Task: estimate the HSE06 result for Ce2N2Se [P-3m1].
Answer: formation energy per atom -1.92 eV/atom

Q: What does GAM give for BaYAgSe3 [Cmcm]?
A: The formation energy per atom is -1.20 eV/atom.

Q: What does rev-vdW-DF2 give for monoclinic WSrCd2O6 [C2/m] (remark: doubtful: it includes the strain energy of another functional's geometry)?
A: The formation energy per atom is -2.02 eV/atom.

Task: estimate the r2SCAN result for monoclinic Al3NiCo2 [C2/m].
Answer: formation energy per atom -0.36 eV/atom